First-principles data

SevenNet-l3i5 (machine-learned potential) predicts that Sr2Co4CuSb3 in P-4m2 has a c44 of 27.52 GPa, a Poisson's ratio (Hill) of 0.358, a longitudinal wave velocity of the polycrystalline aggregate of 3.852 km/s, a speed of sound (shear waves, polycrystal) of 1.811 km/s and a Debye temperature derived from elastic moduli of 225.4 K.

PET-OMat-S (machine-learned potential) predicts that VIr4Pd3 in I4/mmm (constrained to the VIr4Ni3 lattice) has a c44 of 274.9 GPa, a Poisson's ratio (Hill) of 0.312, a longitudinal wave velocity of the polycrystalline aggregate of 6.289 km/s, a speed of sound (shear waves, polycrystal) of 3.288 km/s and a Debye temperature derived from elastic moduli of 465.9 K.

MACE-MPA-0 (machine-learned potential) gives LiIrSi2O6 in R3 a c44 of 48.87 GPa, a Poisson's ratio (Hill) of 0.357, a longitudinal wave velocity of the polycrystalline aggregate of 6.414 km/s, a speed of sound (shear waves, polycrystal) of 3.026 km/s and a Debye temperature derived from elastic moduli of 492.4 K.

MACE-MPA-0 (machine-learned potential) gives Ti2MoPd in P4/mmm a c44 of 42.82 GPa, a Poisson's ratio (Hill) of 0.346, a longitudinal wave velocity of the polycrystalline aggregate of 5.369 km/s, a speed of sound (shear waves, polycrystal) of 2.605 km/s and a Debye temperature derived from elastic moduli of 346.8 K.

r²SCAN predicts that Lu2Ni2O7 in Fd-3m has a c44 of 131.1 GPa, a speed of sound (shear waves, polycrystal) of 3.841 km/s and a Debye temperature derived from elastic moduli of 583.5 K.

MACE-MPA-0 (machine-learned potential) gives Sc4Ga2O in I4/mmm a c44 of 20.42 GPa, a Poisson's ratio (Hill) of 0.296, a longitudinal wave velocity of the polycrystalline aggregate of 5.517 km/s, a speed of sound (shear waves, polycrystal) of 2.967 km/s and a Debye temperature derived from elastic moduli of 372.6 K.

PET-OMat-S (machine-learned potential) predicts that Ta4Ru5Al in P4/mmm has a c44 of 75.55 GPa, a Poisson's ratio (Hill) of 0.357, a longitudinal wave velocity of the polycrystalline aggregate of 4.966 km/s, a speed of sound (shear waves, polycrystal) of 2.341 km/s and a Debye temperature derived from elastic moduli of 314.6 K.

PET-OMat-S (machine-learned potential) gives CoPt3Fe12 in P4/mmm a c44 of 107.7 GPa, a Poisson's ratio (Hill) of 0.348, a longitudinal wave velocity of the polycrystalline aggregate of 4.737 km/s, a speed of sound (shear waves, polycrystal) of 2.285 km/s and a Debye temperature derived from elastic moduli of 327.6 K.

MACE-MPA-0 (machine-learned potential) gives Au5Pd2Zn in I4/mmm a c44 of 44.93 GPa, a Poisson's ratio (Hill) of 0.396, a longitudinal wave velocity of the polycrystalline aggregate of 3.342 km/s, a speed of sound (shear waves, polycrystal) of 1.388 km/s and a Debye temperature derived from elastic moduli of 182.2 K.

PET-OMAD-S (machine-learned potential) predicts that Sn2Ge2SeTe3 in I4/mmm has a c44 of 10.37 GPa, a Poisson's ratio (Hill) of 0.295, a longitudinal wave velocity of the polycrystalline aggregate of 3.583 km/s, a speed of sound (shear waves, polycrystal) of 1.930 km/s and a Debye temperature derived from elastic moduli of 213.0 K.

MACE-MPA-0 (machine-learned potential) predicts that WPt7 in I4/mmm has a c44 of 90.11 GPa, a Poisson's ratio (Hill) of 0.364, a longitudinal wave velocity of the polycrystalline aggregate of 4.278 km/s, a speed of sound (shear waves, polycrystal) of 1.975 km/s and a Debye temperature derived from elastic moduli of 264.9 K.

PET-OMat-S (machine-learned potential) gives BaZnBiSb in I4/mmm a c44 of 19.68 GPa, a Poisson's ratio (Hill) of 0.244, a longitudinal wave velocity of the polycrystalline aggregate of 2.961 km/s, a speed of sound (shear waves, polycrystal) of 1.724 km/s and a Debye temperature derived from elastic moduli of 179.2 K.